compound, case, theory, remark, ΔE_elec of reaction [eV], Gibbs free energy of reaction at 200 °C and 1 bar partial pressure of each gas [eV], Gibbs free energy of reaction at 300 °C and 1 bar partial pressure of each gas [eV], Gibbs free energy of reaction at 400 °C and 1 bar partial pressure of each gas [eV]
the reaction Ni(dmap)2(g) + 2 SiH4(g) → NiSi2(s) + CH3N(CH3)CH2C(CH3)O(g) + CH3CHCH2(g) + CH3NCH2(g) + 4 H2(g) + H2O(g), dmap: 1-dimethylamino-2-propoxide, rev-vdW-DF2, "this method missed its lab check, putting depositions too far uphill", 0.11, -4.09, -4.87, -5.67
reaction Rh(CH2CHCHCH2)Cp(g) + 18 H2O(g) → Rh(s) + 9 CO2(g) + 47/2 H2(g), -, optB88-vdW//rev-vdW-DF2, "this method missed its lab check, putting depositions too far uphill", 5.95, -4.85, -6.26, -7.72
the reaction MoF5(g) + 13/2 SiH2Cl2(g) → MoSi2(s) + 13/4 SiCl4(g) + 5/4 SiF4(g) + 13/2 H2(g), -, optB88-vdW//rev-vdW-DF2, "this method missed its lab check, putting depositions too far uphill", -6.93, -7.96, -8.13, -8.31
reaction Ru(acac)2(CO)2(g) + 5 H2(g) → Ru(s) + 6 CO(g) + 6 CH4(g), acac: acetylacetonate, RPBE//rev-vdW-DF2, "this method missed its lab check, putting depositions too far uphill", -0.15, -4.80, -5.79, -6.75